Hg7Se5Te2 in R3m; vdW-DF-C09; calculated bandgap 0.00 eV
CdBe7S5Se3 in P3m1; HSE; calculated bandgap 2.84 eV
YNaPb2S4 in P2/m, on the lattice of YNaSn2S4; HSE; calculated bandgap 1.88 eV
InSbSe$_{4}$ in No. 13; HISS (remark: doubtful); calculated bandgap 0.99 eV